Simulation summary

zinc-blende InSb in F-43m, Cr-for-In substitution (Cr_In) | r2SCAN+rVV10 | d_min(Cr–Sb), q = 0 2.67 Å | off-center displacement of Cr (charge state 0) 0.01 Å